Computed values

BaRhIrSn2 in P4/nmm, #129, substitutional Ag on the Rh site (AgRh), 25% Ag-doped by OFR2 → D(E) averaged from about 0.4 eV below to about 0.4 eV above EF 0.678 states/eV per atom
Sc5AlN6 in Pmmm, neutral Al vacancy, 48-atom cell by TASK → calculated max. energy gap near EF 1.165 eV, calculated energy gap between occupied and unoccupied states 0.000 eV
LaYPt4Ni6 in Immm, #71 by PBEsol → V/N 15.4 Å³ per atom
Pb5HgTe6 in C2/m by r2SCAN → unit cell dimension a 7.920 Å, unit cell dimension b 13.70 Å, cell length c 7.944 Å, crystal density 8.186 g/cm^3, mean distance to the closest neighbouring atom 3.181 Å, lattice angle β of the conventional cell 109.6 °
InAlB4N6 in P3m1, #156, substitutional Ga on the Al site (GaAl), on 1 of 4 sublattice sites by r2SCAN → unit cell dimension a 2.805 Å, cell length c 14.23 Å, average of the 4 shortest interatomic distances from the doping site 1.855 Å, ΔV_atom/V_atom 0.377 %
ZrPtIn in F-43m, #216, neutral Pt vacancy defect (VPt), supercell size: 24 atoms by HSE06 → D(E) averaged from about 0.4 eV below to about 0.4 eV above EF 0.857 states/eV per atom
LuIrAl in P-62m, #189 by PBEsol → D(E) averaged from about 0.2 eV below to about 0.2 eV above EF 0.602 states/eV per atom
Sr2PtAl in R3m, #160 by r2SCAN → formation energy -0.71 eV/atom